{"compound": "Ga2AlIn2Sc2N7", "space_group": "Cm", "method": "BEEF-vdW", "remark": "doubtful: it includes the strain energy of another functional's geometry", "mixing energy relative to Sc2In2Ga3N7 and Sc2In2Al3N7 in the Cm structure [meV/atom]": 1.456}